Computed values

We ran r2SCAN+rVV10 on single-atom In on a suspended graphene sheet with a 4N-substituted divacancy rim (as adsorbed) (remark: the spin state depends on the k-mesh) and found that its Hirshfeld moment of In is 0.31 μB and its net spin moment is 1 μB.
We ran detailed balance with unit sticking on RPBE//rev-vdW-DF2 on WF4(ads) on Si-terminated WSi2(112), tetragonal phase (remark: the same calculation in rev-vdW-DF2 missed its lab check on binding energies; some starts fell apart, so it may be short-lived) and found that its log10 of the desorption rate constant in s⁻¹ (200 °C) is -0.9, its log10 of the desorption rate constant in s⁻¹ (300 °C) is 2.2 and its log10 of the desorption rate constant in s⁻¹ (400 °C) is 4.3.
We ran DFT (r2SCAN) on oxygen vacancy in a metal-insulator-metal structure with amorphous HfO2 and Pt(111) electrodes (at interface 1, 2.1 Å away from the last atomic plane of the electrode, bonded to 2×Hf and 1×Pt, 9.9×10¹³ cm⁻²) (remark: one site in one model; includes a wider rearrangement of the stack; not checked against measurements) and found that its formation energy at the electrode's Fermi level (against O2 molecules) is 2.26 eV and its scavenging energy to move this site's O into the electrode (negative if favourable) (between the electrode's inner atoms) is 3.28 eV.
We ran ωB97M-V//ωB97X-D3(BJ) on formation of rearranged CHF2CH2⁺ from CF3CH2CHF2 by electron impact in the gas phase (other products: CF3 + 2e⁻) (parent molecule: 1,1,1,3,3-pentafluoropropane) and found that its thermochemical threshold energy at 0 K is 11.76 eV.
We ran r2SCAN with semicore states on an In atom (bonded to 5 O at 2.04 to 2.24 Å) in amorphous indium gallium zinc oxide with an atomic ratio of In:Ga:Zn = 2:2:1 (melt-quench model no. 3, without defects) (remark: such values missed their lab check, which had only other elements; a learned potential made the glass) and found that its quadrupole coupling C_Q of ¹¹⁵In is 204 MHz.
When the reaction O-[C3H9Si]* + MoO2Cl2 → O-MoOCl2(O[C3H9Si])* at a full inhibitor layer of (dimethylamino)trimethylsilane (bound by SiMe3(NMe2) + H* → SiC3H9* + C2H7N; 2.0 per nm²), less one molecule per cell, on β-Si3N4(0001) with 6.0 OH and 6.0 NH per nm² (1.50 nm² cell) is calculated with HSE06-D3(BJ)//r2SCAN+rVV10 (remark: not checked against measurements; an unconfirmed saddle; the slab has a lower form), the transition-state energy (relative to the separated reactants) is 1.88 eV and the activation barrier (from the adsorbed state) is 2.75 eV.
We ran LAK + Boltzmann transport with a constant relaxation time on NaLuPd6O8 [Pm-3] (at the r2SCAN equilibrium geometry) (remark: the same calculation in r2SCAN missed its lab check on Hall coefficients for a constant mean free path; it has a gap, or nearly one, in some functional, so may be no metal) and found that its ordinary weak-field Hall coefficient at 295 K (negative if electron-like) is 26.1 ×10⁻¹⁰ m³/C.
When the reaction Al(N(CH3)2)3* → Al(N(CH3)2)2* + N(CH3)2* on Al-terminated θ-CuAl2(001) is calculated with r2SCAN+rVV10//rev-vdW-DF2 (remark: this method puts whole depositions too far uphill), the reaction energy (each species adsorbed separately) is 0.07 eV.
We ran DFT-PBEsol on wurtzite ZnO with Mg on 16.7% of the cation sites ((0001) film at +1% biaxial strain, one quasi-random Zn40Mg8O48 cell, uniform polarization reversal through the layered hexagonal structure) (remark: the same calculation in r2SCAN+rVV10 missed its lab check; real films switch at far lower fields) and found that its intrinsic coercive field from the path's steepest slope (forward) is 20.7 MV/cm and its intrinsic coercive field from the path's steepest slope (backward) is 20.7 MV/cm.
When an O atom (bonded to 1 In, 1 Ga and 1 Zn; 3.93 Å from the defect) at interstitial H (charge +1; as a hydroxyl; nearest metals Ga at 2.2 Å, Zn at 2.3 Å, Zn at 2.4 Å, In at 3.1 Å and Ga at 3.1 Å) in low-density amorphous InGaZnO4 (4.75 g/cm³) is calculated with DFT (r2SCAN) (remark: not checked against measurements; a learned potential made the glass; includes a lasting rearrangement of the glass; without the cell's charged background, about 0.2 eV higher per unit of positive charge; with the core hole its sign may differ), the initial-state O 1s binding-energy shift (relative to its element's mean in the defect-free film) is -0.04 eV and the initial-state O 1s binding-energy shift (relative to the same atom without the defect) is -0.02 eV.
When LiZnGe [P-6m2] (r2SCAN structure) is calculated with LAK, the ballistic conductance per area (across the (0001) plane) is 0.203 ×10¹⁵ S/m², the ballistic conductance per area (across the (10-10) plane) is 0.345 ×10¹⁵ S/m², the ballistic conductance per area (across the (11-20) plane) is 0.338 ×10¹⁵ S/m² and the ballistic conductance per area (across the (10-11) plane) is 0.328 ×10¹⁵ S/m².
When the surface step CH3C(CH3)N* + O* → CH3C(CH2)N* + OH* on the (111) face of nickel is calculated with rev-vdW-DF2 (remark: this method missed its lab check), the activation barrier from the separately adsorbed reactants is 0.99 eV.
We ran DFT (r2SCAN) on polar orthorhombic (Pca21) HfO2 with 25% Zr on the cation sites, the dopants filling adjacent cation planes in turn, normal to the b axis (polarization flipped uniformly in a stress-free Hf24Zr8O64 cell, Pbcm route with oxygen moving to the other side of the cation planes) (remark: the same calculation in r2SCAN+rVV10 missed its lab check; real films switch at far lower fields) and found that its intrinsic coercive field from the path's steepest slope (forward) is 17.4 MV/cm and its intrinsic coercive field from the path's steepest slope (backward) is 17.5 MV/cm.
When the initial uptake of PH3 with no inhibitor on Si(100)-(2×1):H with one H per dimer atom versus amorphous SiO2 with 4.1 OH nm⁻² (P_prec = 10 Pa) is calculated with transition-state theory on ωB97M-V//r2SCAN+rVV10 (no better than guessing on published processes) (remark: r2SCAN+rVV10 missed its lab check on sticking probabilities; first steps on ideal surfaces, not a film's selectivity; one patch of a glass that a learned potential made; the limits are for a further step that takes 1 s or no time; the slab has a lower form; this approach missed its lab check on selectivity), the lower limit of log10 of the uptake rate on H-terminated Si over that on SiO2 (400 °C) is 4.0, the lower limit of log10 of the uptake rate on H-terminated Si over that on SiO2 (500 °C) is 3.2, the lower limit of log10 of the uptake rate on H-terminated Si over that on SiO2 (600 °C) is 1.6, the upper limit of log10 of the uptake rate on H-terminated Si over that on SiO2 (400 °C) is 6.9, the upper limit of log10 of the uptake rate on H-terminated Si over that on SiO2 (500 °C) is 7.3 and the upper limit of log10 of the uptake rate on H-terminated Si over that on SiO2 (600 °C) is 7.1.
We ran r2SCAN+rVV10 on (cyclopentadienyl)tris(dimethylamido)hafnium adsorbed on a full inhibitor layer of hexanethiol (bound by HexSH → C6H13S* + ½ H2; 5.7 per nm²), less one molecule per cell, on bare Ru(0001) (1.57 nm² cell) and found that its shortest distance from the molecule's H to an inhibitor's H is 2.24 Å, its height of the precursor's Hf above the undisturbed layer's top heavy atom is 2.4 Å and its net Bader charge of the adsorbed molecule is 0.01 e.
We ran ωB97M-V//ωB97X-D3(BJ) on the removal of CO from gaseous Mo(C6H6)(CO) to leave Mo(C6H6) (remark: not checked against measurements; far from the other functionals) and found that its bond dissociation energy at 0 K is 1.80 eV.
We ran ωB97M-V//ωB97X-D3(BJ) on the dissociation of BCl2I into BClI and Cl in the gas phase (remark: not checked against measurements) and found that its bond dissociation energy at 0 K is 5.10 eV.
We ran RPBE on diffusion of the interstitial N along the Σ5 (210)[001] symmetric tilt grain boundary in L12 Al3Sc (remark: not checked against measurements) and found that its migration barrier (along [001]) is 0.77 eV, its migration barrier (along [1-20]) is 0.93 eV, its migration barrier in the easiest direction minus the bulk's is -0.13 eV and its migration barrier in the easiest direction minus the bulk's, plus the segregation energy is -0.83 eV.
When a ruthenium substitutional on titanium in titanium carbide (TiC) [Fm-3m] (chemical-potential range limited by precipitation of the pure elements or by vacancies forming spontaneously, without other compounds as competing phases) is calculated with RPBE on r2SCAN geometries (remark: not checked against measurements), the solution energy (Ti-rich, Ru from bulk Ru) is 1.83 eV and the solution energy (C-rich, Ru from bulk Ru) is 1.33 eV.
We ran PBE0-D3(BJ) on the gas-phase reaction MoCp(allyl)(CO)2 + NH3 → Mo(allyl)(NH2)(CO)2 + CpH (remark: not checked against measurements) and found that its reaction enthalpy at 298 K is 197.1 kJ/mol and its reaction entropy at 298 K and 1 bar is 42 J/(mol K).
We ran ωB97M-V//ωB97X-D3(BJ) on the gas-phase dissociation InH(OMe)2 → InH(OMe) + OCH3 (remark: not checked against measurements) and found that its bond dissociation energy at 0 K is 3.09 eV.
When HF adsorbed on Ge(111), with one H on each top Ge atom (coverage 0.80 per nm², intact) is calculated with rev-vdW-DF2//r2SCAN+rVV10 (remark: not checked against measurements), the adsorption energy (negative if bound) is -0.14 eV.
When a Si dangling bond (backed by two Ge and one O) with added O near the interface of HfO2/SiO2 on Si0.75Ge0.25(001) strained to Si (d = 0.4 Å from interface 4 into Si0.75Ge0.25, lower Si0.75Ge0.25(001)/SiO2 interface) is calculated with HISS (remark: one site in one model; the site was built around H, so may be tight; a lower structure may be missing; the passivant also bonds to other atoms; includes a wider rearrangement of the stack; not checked against measurements), the binding energy (positive if bound) relative to a free O atom (charge -1 before and after) is 6.81 eV, the binding energy (positive if bound) relative to a free O atom (Fermi level at the VBM of Si0.75Ge0.25) is 5.70 eV, the binding energy (positive if bound) relative to a free O atom (Fermi level at mid-gap of Si0.75Ge0.25) is 6.36 eV and the binding energy (positive if bound) relative to a free O atom (Fermi level at the CBM of Si0.75Ge0.25) is 6.81 eV.
We ran rev-vdW-DF2 on the reaction Mo(N(CH3)2)4* → Mo(N(CH3)2)3* + N(CH3)2* on Mo(110) precovered with 9.1 NH per nm² (1.75 nm² cell) (remark: this method missed its lab check on clean surfaces' barriers; the barrier may be too high, as the path starts above the reactants' lowest state; the layer rearranges into a higher form than its reference, and a lower one may exist) and found that its energy of the transition state relative to the gas-phase reactant is -0.62 eV and its energy of the transition state less that on the clean surface, both relative to the gas is 3.34 eV.